According to PBEsol, ⅔ H + ⅓ I on Si(111) at +0.5% strain has a ΔE_graft of -0.267 eV per site.